At the a hydrogen-like model (on r²SCAN's band mass) level, interstitial Cu in MgTa2N4 [Cmcm] (remark: a hydrogen-like estimate) shows a donor ionisation energy (EC − ED) of 0.00 eV.
According to r²SCAN, against HSE06's band edges, V on Ag's site in Ag3Cu3P2S8 [P1] has a donor ionisation energy (EC − ED) of 0.92 eV, an EA − EV of 1.83 eV and a deepest defect energy level (above the VBM or below the CBM, whichever is closer) of 0.92 eV.
At the r²SCAN, against HSE06's band edges level, a Sb dopant on a Hf site in calcium hafnium oxide (Ca2HfO4) [Pbam, no. 55] shows a donor ionisation energy (EC − ED) of 1.70 eV, an EA − EV of 3.77 eV and a deepest defect energy level (above the VBM or below the CBM, whichever is closer) of 1.70 eV.
According to r²SCAN, against HSE06's band edges, interstitial Cl in Bi7Ta3O18 [P1] has a donor ionisation energy (EC − ED) of 2.68 eV, an EA − EV of 0.98 eV and a deepest defect energy level (above the VBM or below the CBM, whichever is closer) of 0.98 eV.